DFT results

formula & case & theory & remark & result \\
\hline
amorphous InGaZnO_x (In/Ga/Zn molar ratio 1/4/1) & Ga atom (bonded to 4 O; 2.15 Å from the defect) at an O vacancy (charge +2; the missing O was bonded to 2 Ga and 1 Zn; nearest metals Ga at 2.2 Å, Zn at 2.5 Å, Ga at 2.9 Å, Ga at 3.0 Å and Ga at 3.2 Å) & LAK on r²SCAN geometries & such values missed their lab check; a learned potential made the glass; includes a lasting rearrangement of the glass & gallium-71 quadrupolar coupling C_Q 18.6 MHz \\
amorphous InGaZnO_x (In/Ga/Zn molar ratio 3/2/1) & Ga atom (bonded to 4 O; to 5 O without the defect; 2.90 Å from the defect) at interstitial H (charge +1; as a hydroxyl; nearest metals Ga at 2.5 Å, In at 2.6 Å, In at 2.7 Å, In at 2.8 Å and In at 2.8 Å) & HSE06 on r²SCAN geometries & such values missed their lab check; a learned potential made the glass & gallium-71 quadrupolar coupling C_Q -27.8 MHz \\
amorphous In-Ga-O with In:Ga = 1:1 & Ga atom (bonded to 4 O at 1.84 to 1.87 Å), no defects, quench #7 & r²SCAN with semicore states & such values missed their lab check; a learned potential made the glass; the sign means little, as η is near 1 & gallium-71 quadrupolar coupling C_Q 8.7 MHz \\
amorphous Ga-Zn-O with Ga:Zn = 2:1 & Ga atom (bonded to 4 O at 1.82 to 1.92 Å), no defects, quench #5 & LAK on r²SCAN geometries & such values missed their lab check; a learned potential made the glass; the sign means little, as η is near 1 & gallium-71 quadrupolar coupling C_Q -20.9 MHz \\
amorphous Ga-Zn oxide (Ga:Zn = 5:1) & Ga atom (bonded to 4 O; 2.66 Å from the defect) at interstitial H (charge -1; as H on metal; nearest metals Ga at 1.7 Å, Ga at 1.9 Å, Ga at 2.7 Å, Ga at 3.3 Å and Ga at 3.4 Å) & DFT-r2SCAN & such values missed their lab check; a learned potential made the glass; usually not the lowest form at this charge & gallium-71 quadrupolar coupling C_Q 17.4 MHz; quadrupolar asymmetry 0.52 \\
am-Ga₂O₃ & Ga atom (bonded to 6 O at 1.84 to 2.18 Å), no defects, quench #7 & LAK on r²SCAN geometries & such values missed their lab check; a learned potential made the glass & gallium-71 quadrupolar coupling C_Q -22.9 MHz \\
amorphous InGaZnO_x (In/Ga/Zn molar ratio 2/3/1) & Ga atom (bonded to 4 O; 2.46 Å from the defect) at interstitial H (charge +1; as a hydroxyl; nearest metals Ga at 2.5 Å, In at 2.7 Å, In at 2.9 Å, Zn at 3.1 Å and Ga at 3.1 Å) & DFT-r2SCAN & such values missed their lab check; a learned potential made the glass & gallium-71 quadrupolar coupling C_Q -25.1 MHz; quadrupolar asymmetry 0.66 \\
amorphous Ga-Zn oxide (Ga:Zn = 1:1) & Ga atom (bonded to 4 O; 3.57 Å from the defect) at interstitial H (charge -1; as H on metal; nearest metals Ga at 1.5 Å, Zn at 2.8 Å, Zn at 2.9 Å, Ga at 3.1 Å and Ga at 3.2 Å) & LAK on r²SCAN geometries & such values missed their lab check; a learned potential made the glass; usually not the lowest form at this charge & gallium-71 quadrupolar coupling C_Q 28.1 MHz \\
amorphous In-Ga-O with In:Ga = 2:1 & Ga atom (bonded to 5 O at 1.87 to 2.07 Å), no defects, quench #4 & LAK on r²SCAN geometries & such values missed their lab check; a learned potential made the glass & gallium-71 quadrupolar coupling C_Q 29.9 MHz \\
amorphous In-Ga-O with In:Ga = 1:5 & Ga atom (bonded to 4 O; 3.29 Å from the defect) at interstitial H (charge -1; as H on metal; nearest metals Ga at 1.6 Å, Ga at 2.3 Å, Ga at 2.4 Å, Ga at 2.8 Å and Ga at 3.0 Å) & DFT-r2SCAN & such values missed their lab check; a learned potential made the glass; usually not the lowest form at this charge & gallium-71 quadrupolar coupling C_Q 24.7 MHz; quadrupolar asymmetry 0.73 \\
amorphous In-Ga-Zn oxide (In:Ga:Zn = 5:1:6) & Ga atom (bonded to 4 O at 1.80 to 1.88 Å), defect-free, quenched sample 5 & r²SCAN with semicore states & such values missed their lab check; a learned potential made the glass & gallium-71 quadrupolar coupling C_Q 14.6 MHz \\
amorphous In-Ga-Zn oxide (In:Ga:Zn = 1:2:1) & Ga atom (bonded to 5 O at 1.84 to 2.06 Å), defect-free, quenched sample 7 & r²SCAN with semicore states & such values missed their lab check; a learned potential made the glass & gallium-71 quadrupolar coupling C_Q -14.4 MHz \\
amorphous InGaZnO_x (In/Ga/Zn molar ratio 10/1/1) & Ga atom (bonded to 5 O at 1.81 to 2.07 Å), no defects, quench #5 & LAK on r²SCAN geometries & such values missed their lab check; a learned potential made the glass & gallium-71 quadrupolar coupling C_Q -17.2 MHz \\
amorphous In-Ga-O with In:Ga = 1:2 & Ga atom (bonded to 4 O at 1.76 to 1.95 Å), no defects, quench #4 & LAK on r²SCAN geometries & such values missed their lab check; a learned potential made the glass & gallium-71 quadrupolar coupling C_Q 23.3 MHz \\
amorphous InGaZnO_x (In/Ga/Zn molar ratio 1/3/2) & Ga atom (neighbours O at 1.82, 1.82, 1.84 and 1.93 Å; nearest metal Zn at 2.82 Å; 3.68 Å from the defect) at an O vacancy (charge +2; the missing O was bonded to 1 In, 1 Ga and 2 Zn; nearest metals Ga at 2.0 Å, Zn at 2.1 Å, Zn at 2.5 Å, In at 2.7 Å and Ga at 3.5 Å) & LAK on r²SCAN geometries & such values missed their lab check; a learned potential made the glass; includes a lasting rearrangement of the glass; the sign means little, as η is near 1 & gallium-71 quadrupolar coupling C_Q 13.0 MHz; quadrupolar asymmetry 0.93 \\
am-InGaZnO₄ & Ga atom (bonded to 4 O and 1 H; to 4 O without the defect; 1.83 Å from the defect) at an O vacancy holding one H (charge -1; as H on metal; the missing O was bonded to 2 Ga and 1 Zn; nearest metals Ga at 1.4 Å, Zn at 1.9 Å, Ga at 2.3 Å, Ga at 3.0 Å and Zn at 3.4 Å) & HSE06 on r²SCAN geometries & such values missed their lab check; a learned potential made the glass; it may ionize in a larger cell; metals trap two of the electrons, and in HSE06 such forms are almost never as stable as charge +1; the sign means little, as η is near 1 & gallium-71 quadrupolar coupling C_Q 12.7 MHz \\